Calculated properties

SCAN gives Li₂TeBr₆ (P3̄1m, no. 162) (remark: doubtful: it includes the strain energy of another functional's geometry) a ΔH_f of -1.16 eV/atom.